Calculated properties

* trigonal BiSnAu (space group No. 156), (11-20) facet, thickness t = 4.2 Å: GGA-PBEsol N(E) within ~0.2 eV of E<sub>F</sub> 0.672 states/eV per atom
* orthorhombic Ga<sub>5</sub>Co<sub>2</sub>La (space group No. 71): r2SCAN+rVV10 N(E) within ~0.2 eV of E<sub>F</sub> 0.501 states/eV per atom
* FeCoPt2 (space group I4/mmm), (100) surface, 5.7 Å film: BEEF-vdW N(E) within ~0.2 eV of E<sub>F</sub> 1.115 states/eV per atom, spin polarisation near the Fermi level -66.32 %, highest spin magnetic moment among all atomic sites 3.184 Bohr magnetons
* Pt<sub>2</sub>Hf<sub>3</sub>Sc, (110) film, thickness ≈ 8 Å, indices referred to the ordered cell: r²SCAN N(E) within ~0.2 eV of E<sub>F</sub> 0.793 states/eV per atom
* rhombohedral ScLaP<sub>2</sub> (space group No. 166), (11-20) facet, thickness t = 11.9 Å: DFT-LDA N(E) within ~0.2 eV of E<sub>F</sub> 0.280 states/eV per atom
* hexagonal Bi<sub>3</sub>Au<sub>2</sub> (space group No. 194), (0001) facet, thickness t = 6.7 Å: r²SCAN (remark: doubtful) N(E) within ~0.2 eV of E<sub>F</sub> 0.801 states/eV per atom
* hexagonal Sn<sub>8</sub>Co (space group No. 189): r²SCAN N(E) within ~0.2 eV of E<sub>F</sub> 0.508 states/eV per atom
* tetragonal MoVTa (space group No. 129): TM N(E) within ~0.2 eV of E<sub>F</sub> 1.085 states/eV per atom
* monoclinic Zn<sub>5</sub>Cu<sub>4</sub>Ba<sub>2</sub> (space group No. 12), (100) facet, thickness t = 10.2 Å: r2SCAN+SOC N(E) within ~0.2 eV of E<sub>F</sub> 0.428 states/eV per atom
* tetragonal Zn<sub>2</sub>WTi<sub>5</sub> (space group No. 139), (100) facet, thickness t = 9.0 Å: BEEF-vdW N(E) within ~0.2 eV of E<sub>F</sub> 1.529 states/eV per atom
* PdPt<sub>3</sub>Hf<sub>2</sub>, (110) film, approx. thickness 7 Å, Rh instead of the outermost Pd: HSE N(E) within ~0.2 eV of E<sub>F</sub> 0.483 states/eV per atom
* monoclinic Co<sub>2</sub>Sc<sub>5</sub> (space group No. 15), (001) facet, thickness t = 15.8 Å: SOGGA N(E) within ~0.2 eV of E<sub>F</sub> 1.128 states/eV per atom